DFT results

Ca$_{2}$Ni$_{4}$AgSb$_{3}$ (P-4m2) by PET-OMat-S (machine-learned potential) => minimum optical phonon frequency ω$_{min}$ at the Γ point (imaginary modes negative) 19.89 cm-1
ScTiPd (P-62m) by PBEsol+DMFT => maximum PM-phase persistent d-shell moment 0.293 Bohr magnetons, largest instantaneous d-electron local moment 1.706 Bohr magnetons, quasiparticle mass renormalization 1.183